Formula; Symmetry; Method; Result; measured
Cu3Au-type Zn₃Ti; -; DFT (r2SCAN); "mean Bader basin volume (Ti) 11.1 Å³; mean Bader basin volume (Zn) 15.7 Å³"; -
Ba2V2O7; C2/m; DFT (r2SCAN); "hole mass (along b) 2.4 m_e; hole mass (at 11° from c) 5.2 m_e; hole mass (at 11° from the normal to the bc plane) 14 m_e"; -
AlAgCa₂; No. 123; DFT (r2SCAN); "mean Bader charge (Ca) 1.31 e; mean Bader charge (Ag) -1.25 e; mean Bader charge (Al) -1.36 e"; -
Zn₅Mg₄; No. 139; DFT (r2SCAN); "electrons per atom (filled shells, Zn 3d) 10; band centre from the Fermi level (filled shells, Zn 3d) -7.67 eV"; -
Al₉Ir₂; No. 14; DFT (r2SCAN); states at the Fermi level 0.20 per eV per atom; -
AgPt₃Sc₄; No. 166; DFT (r2SCAN); states at Fermi level with spin-orbit coupling 0.51 per eV per atom; -
RhEu₂La; No. 63; DFT (r2SCAN); resistivity times mean free path along worst axis 79.7 ×10⁻¹⁶ Ω m²; -
P; Amm2; r2SCAN+rVV10 shifted to the HSE06 gap; "refractive index at long wavelengths 3.07; electronic permittivity 9.45; refractive index at 589 nm 3.58; birefringence at long wavelengths 0.344; birefringence at 589 nm 0.544; onset of direct absorption at 1 per μm 1.94 eV"; "P (I-43m): refractive index = 2.1442 (at 589 nm, isotropic form); P (black phosphorus, Cmce): size of the birefringence = 0.245 (at 520 nm)"
Be₄AuCu; No. 216; DFT (r2SCAN); "nearest neighbours (Be–Be) 2.18 Å; nearest neighbours (Au–Be) 2.56 Å; nearest neighbours (Cu–Be) 2.56 Å"; -
AuI₃ (gold triiodide); No. 2; r2SCAN+rVV10; "electrons per atom (filled shells, Au 5d) 9.4; band centre from the valence band top (filled shells, Au 5d) -4.27 eV; electrons per atom (filled shells, I 5p) 5.2; band centre from the valence band top (filled shells, I 5p) -2.03 eV"; -
VF₄ (vanadium tetrafluoride); No. 55; hybrid DFT (HSE06); calculated least direct gap 4.12 eV; -
KAgIBr6; P1; hybrid DFT (HSE06); calculated band gap 1.0 eV; -